DFT results

| compound | case | functional | remark | Zr 3d core-level binding energy shift from the defect-free crystal [eV] |
|---|---|---|---|---|
| baddeleyite (zirconium(IV) oxide) | Be atom occupying a Zr lattice site, charge -2, atom: Zr with 7 O at 2.03 to 2.32 Å and 1 Be at 2.63 Å, 2.6 Å from the defect | HSE06 ΔSCF on r²SCAN geometries | such values missed their lab check, which had only other elements | -0.33 |